Mg2Cd2Zn3S7 (R3m)
functional: GGA-PBE
volume: 23 Å³/atom

Pb2SSe (P4/mmm), under biaxial strain of -2.4% in the (110) plane
functional: DFT-LDA
strain normal to the (110) plane: 0.413 %

zirconia (Pbcn)
functional: optB88-vdW
theoretical band gap: 4.2 eV
experiment: ZrO2 (phase not stated): band gap 5.8 eV

Mg3CdF8 (Cmmm), +4.5% [100] uniaxial strain
functional: GGA-PBEsol
energy relative to the unstrained cell: 10.59 meV/atom
uniaxial stress, positive in tension: 6.169 GPa